Computed values

With rVV10, we obtain for a neutral S-on-Se antisite defect (S_Se) in W₃VS₆Se₂ (Imm2, no. 44) (24-atom cell) a density of states within about 0.4 eV of the Fermi level of 0.341 states/eV per atom.
Calculations on a (100)-oriented Mg₂HfO₄ surface (C2/m, no. 12) (15.8 Å film) with LDA (remark: doubtful: it includes the strain energy of another functional's geometry) yield a surface energy of 0.95 J/m2.
Calculations on a (100)-oriented BaAgSi surface (Immm, no. 71) (8.9 Å film) with HSE06 (remark: doubtful) yield a density of states within about 0.2 eV of the Fermi level of 0.531 states/eV per atom.
Calculations on a (100)-oriented Ga₂AlP₃ surface (C2, no. 5) (5.8 Å film) with HSE06@PBE yield an ionization energy of 5.94 eV.
With r²SCAN, we obtain for a (100)-oriented BaPdGe₃ surface (I4mm, no. 107) (4.5 Å film) a surface energy of 0.74 J/m2.
With r²SCAN, we obtain for Ba5SnS6 (C2/m) (remark: doubtful) a mean electron effective mass of 0.47 m_e.
Calculations on a substitutional Pd impurity at the Ir site (Pd_Ir) in ScIr₂In (P4/mmm, no. 123) (1 in 16) with r²SCAN yield a substitution energy of -0.27 eV.
Calculations on W₄Mo₃ (C2/m, no. 12) with r²SCAN yield a density of states within about 0.2 eV of the Fermi level of 0.468 states/eV per atom.
With GGA-PBEsol, we obtain for a substitutional Sb impurity at the Si site (Sb_Si) in ZrNi₂Si₂ (I4/mmm, no. 139) (1 in 10) a density of states within about 0.4 eV of the Fermi level of 0.578 states/eV per atom.
With DD-RSH-CAM, we obtain for Hf substituting for W in scheelite-type BaWO4 (I41/a) (1 in 4) a computed gap between filled and empty levels of 4.038 eV, a net spin moment of the cell of 2 μB and a largest spin moment on one atom of 0.844 μB.
With B1WC, we obtain for SnGe₄Si₇ (P3m1, no. 156) (remark: doubtful) a computed widest gap near the Fermi level of 0.542 eV and a computed gap between filled and empty levels of 0.542 eV.
Calculations on NiCu3 (Pmmn) with GGA-PBEsol yield a formation energy of 0.02 eV/atom.
Calculations on Cs₃IrO₄ (I4/mmm, no. 139) with r²SCAN yield a largest spin moment on one atom of 0.786 μB.
Calculations on a substitutional Mg impurity at the In site (Mg_In) (site 1 of 2) in RbAcIn₂Br₆ (R3, no. 146) (1 in 6) with r²SCAN yield a substitution energy of -0.14 eV.
With OFR2, we obtain for Ti substituting for Nb in Hf2NbSb (P4/mmm) (1 in 8) a substitution energy of 0.10 eV.
Calculations on a neutral O interstitial in Ga3AlN4 (Fmm2) (32-atom cell) with DD-RSH-CAM yield a computed widest gap near the Fermi level of 3.991 eV and a computed gap between filled and empty levels of 3.991 eV. In the lab, Al0.25Ga0.75N (alloy) shows an optical gap of 4.2 eV (film, nanostructure, 10 K, approximate absorption edge, waveguide layer in GaN quantum dot heterostructure, photoluminescence excitation).
With GGA-PBEsol, we obtain for a substitutional Sb impurity at the Se site (Sb_Se) in CsCrSe₂ (R3̄m, no. 166) (1 in 14) (remark: doubtful: the moment doesn't fit the electron count, so bands are partly filled on this k-mesh) a net spin moment of the cell of 20.15 μB and a largest spin moment on one atom of 2.997 μB.
Calculations on the (100) surface of Mg5Sb (Cmmm) (6.6 Å film) with r²SCAN+D3(BJ) yield a surface energy of 0.80 J/m2.
With HSE06, we obtain for a substitutional Ge impurity at the O site (Ge_O) (next to 1 Mg and 2 Mo) in wolframite-type MgMoO₄ (1 in 16) a lattice constant a of 4.911 Å, a lattice constant b of 5.746 Å, a lattice constant c of 5.306 Å, a mean distance from the doped site to its 3 nearest neighbours of 1.843 Å and a change in volume per atom of 11.80 %.
Calculations on a (100)-oriented BaCoO₃ surface (Cmcm, no. 63) (8.5 Å film) with HSE06 (remark: doubtful) yield a computed band gap of 1.56 eV.
With r²SCAN+D3(BJ)-ATM, we obtain for a (100)-oriented MgB₂S₄ surface (I4/m, no. 87) (13.5 Å film) a surface energy of 0.46 J/m2.
Calculations on a (100) slab of Ti₂In₅ (about 10 Å thick, with Zn for the outermost In) with GGA-PBEsol yield a net magnetic moment of 0.19 μB/atom.
With GGA-PBEsol, we obtain for a (11-20) film of LaAuGe (about 9 Å thick (on the ordered crystal's own axes), with Cd for the outermost Au) a mean distance to the nearest neighbour of 2.767 Å, a height between the outermost atoms of 7.425 Å and a distance from a replaced site to the nearest atom of the rest of the film of 2.655 Å.
With r²SCAN, we obtain for BaHfAs2 (P63/mmc) a formation energy of -1.29 eV/atom.
Calculations on Ru₃PtCu₂Al₂ (Fmmm, no. 69) with GGA-PBEsol yield a density of states within about 0.4 eV of the Fermi level of 0.853 states/eV per atom.
With r²SCAN, we obtain for a (110)-oriented double perovskite Ba₂HoNbO₆ surface (5.9 Å film) a largest spin moment on one atom of 3.884 μB.
With PET-OMat-S (machine-learned potential), we obtain for Zr2CoNi (P21/m) a lowest optical phonon at the zone centre (negative if imaginary) of 95.07 cm⁻¹.
Calculations on a substitutional Br impurity at the S site (Br_S) in Y₄SeS₂ (R3̄m, no. 166) (1 in 8) with r²SCAN yield a density of states within about 0.4 eV of the Fermi level of 0.564 states/eV per atom.
With r²SCAN, we obtain for Co substituting for Rh (5-fold site) in HfRh6Si4 (P-6m2) (1 in 18) a substitution energy of 0.97 eV.
With GGA-PBEsol, we obtain for RhPd₃Au₅ (Imm2, no. 44) a formation energy of 0.00 eV/atom.
With PET-MAD-S 1.6 (machine-learned potential), we obtain for KBiSSe (Cm, no. 8) a volume of 29.1 Å³/atom.
With HSE06, we obtain for Zr₂Pd₂InBi (I4̄2d, no. 122) a volume of 21.9 Å³/atom.